{"formula": "Bi2Nb3Te5", "sg": "R3m", "case": "(01-12) surface", "xc": "r2SCAN+rVV10", "remark": "may be polar", "surface energy γ [J/m²]": 1.02}
{"formula": "ScMgGaAl5", "sg": "P4/mmm, no. 123", "case": "spin-orbit: if heavy", "xc": "DFT (r2SCAN)", "300 K resistivity of 8-nm-wide square nanowires from r2SCAN, corrected for spin-orbit interaction where applicable [μΩ·cm]": 22.4}